Simulation summary

| formula | symmetry | functional | result |
|---|---|---|---|
| Li3 Nb1 O4 | P2/c, no. 13 | PBEsol | effective mass of electrons 1.61 m_e |
| Cu1 S4 Zn3 | P-43m, no. 215 | SevenNet-0 (machine-learned potential) | atomic volume 19.8 Å³/atom |